intermetallic TiCuAl [I4mm, #107] was studied in DFT (LDA), where its mean density of states in a window of roughly ±0.2 eV centred on E_F equals 0.702 states/eV per atom and its average Fermi velocity equals 3.061 10⁵ m/s. Within DFT-PBEsol, RuCo2Si6 (ruthenium cobalt silicide) [P-3m1, #164] is found to have a mean density of states in a window of roughly ±0.2 eV centred on E_F of 0.348 states/eV per atom.